formula  space group  system  theory  result
cubic Ag2O(221) slab  Pn-3m  outermost layer a half-occupied layer of Ag, subsurface O  r2SCAN  mean surface energy 0.63 J/m²; mean tensile surface stress averaged over directions 0.6 N/m
tetragonal Sc4GeS3(101) slab  I4/mmm  outermost layer a half-occupied layer of ScS, subsurface ScS and ScGe  r2SCAN  outer atoms move out from slab middle (S) 0.09 Å; outer atoms move out from slab middle (Sc) -0.21 Å
tetragonal Ir5Mg2SiB2(110) slab  P4/mbm  outermost layer a half-occupied layer of Si, subsurface 2 Ir  r2SCAN  work function 4.58 eV
M-TaTbO4  -  Tb vacancy (V_Tb)  r²SCAN with HSE06 band edges  emission width at 300 K (electron capture at charge -2) 0.68 eV